We ran r2SCAN on MgH2 [P63/mmc] and found that its density is 1.64 g/cm3, its signed distance to the hull of all other phases (positive above) is 245 meV/atom and its cohesion energy is 2.15 eV per atom. Measurements on MgH2 (P42/mnm) find a cohesive energy of 658.3 kJ/mol (298.15 K, atomisation enthalpy at 298 K). Measurements on MgH2 (β, rutile, P42/mnm) find a density of 1.42 g/cm³ (from unit cell).